{"formula": "C6H6N2O8U", "sg": "Pc", "xc": "r2SCAN+rVV10", "phonon contribution to the Helmholtz free energy (T = 50 K) [meV per atom]": 167, "phonon contribution to the Helmholtz free energy (T = 100 K) [meV per atom]": 165, "phonon contribution to the Helmholtz free energy (T = 200 K) [meV per atom]": 158, "phonon contribution to the Helmholtz free energy (T = 298 K) [meV per atom]": 147, "phonon contribution to the Helmholtz free energy (T = 600 K) [meV per atom]": 88, "phonon contribution to the Helmholtz free energy (T = 1000 K) [meV per atom]": -33}
{"formula": "HoPtSb", "sg": "F-43m", "xc": "r²SCAN", "maximum longitudinal piezoelectric coefficient e_33* [C/m²]": 0.40, "maximum d_33 over all directions [pC/N]": 3.5, "maximum shear piezoelectric response d_shear [pC/N]": 6.1, "absolute hydrostatic piezoelectric constant d_h [pC/N]": 0.0, "largest longitudinal piezoelectric voltage constant [mV m/N]": 20.0, "maximum thickness-mode electromechanical coupling coefficient k_t² [%]": 0.5}
{"formula": "monoclinic Si1 Te1", "sg": "Cm, No. 8", "xc": "HSE06 + SOC", "undoped electrical conductivity over relaxation time at 600 K [×10¹⁸ per Ω m s]": 0.0015, "undoped electrical conductivity over relaxation time at 900 K [×10¹⁸ per Ω m s]": 0.054}
{"formula": "trigonal As1 Ga1 Ge1 Se1", "sg": "P3m1, No. 156", "xc": "r2SCAN + SOC", "remark": "The undoped crystal's own electrons and holes change the coefficient by 10 μV/K or more up to 10¹⁸ per cm³ at 900 K, and the second set's often at heavier doping and lower temperature too. Those values hang on the gap, and on giving electrons and holes the same relaxation time. r2SCAN usually makes a gap too narrow. HSE06 gives these bands a gap of 1.10 eV", "undoped electrical conductivity over relaxation time at 600 K [×10¹⁸ per Ω m s]": 0.0048, "undoped electrical conductivity over relaxation time at 900 K [×10¹⁸ per Ω m s]": 0.11}
{"formula": "AsS2", "sg": "P21", "case": "at 600 K", "xc": "r2SCAN+rVV10", "force from third-order IFCs as % of that from second-order IFCs at classical thermal displacements": 23, "4ph percentage of the scattering rate of heat-carrying modes": 12, "percentage of κ_lat carried by phonon coherences": 17}
{"formula": "orthorhombic B1 O4 Sc1 Sr1", "sg": "Pnma, No. 62", "xc": "r²SCAN", "mean on-site force constant Φ_ii of Sr [N/m]": 144, "mean on-site force constant Φ_ii of Sc [N/m]": 234, "mean on-site force constant Φ_ii of B [N/m]": 607, "mean on-site force constant Φ_ii of O [N/m]": 272}
{"formula": "MgCrV(PO4)2F2", "sg": "P-1", "case": "at 600 K", "xc": "r2SCAN+U", "force from third-order IFCs as % of that from second-order IFCs at classical thermal displacements": 19, "4ph percentage of the scattering rate of heat-carrying modes": 27, "percentage of κ_lat carried by phonon coherences": 19}
{"formula": "α-Na2PtO3", "case": "holes", "xc": "r2SCAN + SOC", "highest power factor normalised by the relaxation time at 300 K [×10¹⁰ W/(m K² s)]": 22, "highest power factor normalised by the relaxation time at 600 K [×10¹⁰ W/(m K² s)]": 29, "highest power factor normalised by the relaxation time at 900 K [×10¹⁰ W/(m K² s)]": 27}
{"formula": "monoclinic Cu1 O6 V2", "sg": "C2/c, No. 15", "xc": "r2SCAN and HSE06", "static relative permittivity": 9}
{"formula": "orthorhombic Al1 Ga1 Ni1 O4", "sg": "Imma, No. 74", "case": "at 300 K", "xc": "r2SCAN+U", "median mean free path of heat-carrying phonons [nm]": 170, "median group velocity of heat-carrying phonons [km/s]": 4.5, "median relaxation time of heat-carrying phonons [ps]": 35}
{"formula": "cubic Co1 Nb1 Sn1", "sg": "F-43m, No. 216", "case": "holes", "xc": "r2SCAN + SOC", "remark": "The undoped crystal's own electrons and holes change the coefficient by 10 μV/K or more up to 10¹⁹ per cm³ at 900 K, and the second set's often at heavier doping and lower temperature too. Those values hang on the gap, and on giving electrons and holes the same relaxation time. HSE06 gives these bands a gap of 1.41 eV", "thermoelectric power at 600 K and a carrier density of 1e+18 cm⁻³ [μV K⁻¹]": 825, "thermoelectric power at 600 K and a carrier density of 1e+19 cm⁻³ [μV K⁻¹]": 627, "thermoelectric power at 600 K and a carrier density of 1e+20 cm⁻³ [μV K⁻¹]": 429, "thermoelectric power at 600 K and a carrier density of 1e+21 cm⁻³ [μV K⁻¹]": 238}
{"formula": "orthorhombic Ba1 Ca1 Mg1 P1 Sb1", "sg": "Cmc21, No. 36", "case": "at 600 K", "xc": "r2SCAN+rVV10", "phonon frequency below which 50% of the heat is carried [1/cm]": 41, "phonon frequency below which 90% of the heat is carried [1/cm]": 144}